DFT results

We ran HSE06 + one-dimensional multiphonon theory on a vacancy on the oxygen sublattice paired with an aluminum substitutional on gallium in beta-gallia (CN(O site) = 3 Ga at 1.91 Å on average, CN(Ga site) = 6 O at 2.00 Å on average, total moment 0 μ_B in the +2 charge state and 1 μ_B in the +1 charge state, using the metastable structure of the +2 charge state) (remark: one charge is never the lowest (negative U); the pair isn't bound at some charges; one vibration describes it poorly; from an extrapolated curve; other routes probably dominate; such values missed their lab check badly, and real capture can be far faster) and found that its direct multiphonon electron capture cross-section at 300 K, charge state +2 is 1.2e-15 cm², its direct multiphonon electron capture cross-section at 150 K, charge state +2 is 1.9e-18 cm², its direct multiphonon electron capture cross-section at 450 K, charge state +2 is 1.1e-14 cm², its electron capture coefficient C_n at 300 K by direct multiphonon capture, initial charge state +2 is 2.8e-08 cm³/s and its activation energy of the electron capture cross-section near 300 K, charge state +2 is 0.17 eV. We ran r²SCAN+rVV10 on the band of the bend of CH bonded to two C and O (mixed with the umbrella of CH3 bonded to C; 2 modes per cell) at the reacting site after the step O-AlMe(OiPr)* + H2O → O-Al(OH)(OiPr)* + CH4 (earlier: AlMe2(OiPr) monomer binds at O-H and loses Me as CH4) on InGaZnO4 (amorphous, surface OH: 6.9 nm⁻²) (slab model with a cell area of 1.2 nm²) (remark: such values missed their lab check in r2SCAN+rVV10; one small patch, and a learned potential made the glass; the product may have lower forms) and found that its intensity-weighted mean harmonic frequency is 1378 cm^-1 and its harmonic frequency of the deuterated isotopologue (D replacing H) is 1059 cm^-1.